| Compound | Symmetry | Case | measured | Theory | Transverse speed of sound in a polycrystal [km/s] | Elastic Debye temperature [K] |
|---|---|---|---|---|---|---|
| Hg2MgSeTe3Zn | Aem2 | - | - | PET-OMat-S (machine-learned potential) | 1.598 | 167.0 |
| vanadium oxyphosphate | C2/c | - | - | hybrid DFT (HSE06) | 4.362 | 640.5 |
| AsCu3Se4 | Pc | - | AsCu3Se4 (I-42m): transverse speed of sound 2.1 km/s (298 K, ultrasound); AsCu3Se4 (sphalerite, F-43m): Debye temperature 169 K | PET-MAD-S 1.6 (machine-learned potential) | 1.560 | 188.2 |
| AgGa3AsPSe2 | P2 | P2 order | - | PET-OMAD-S (machine-learned potential) | 2.304 | 270.4 |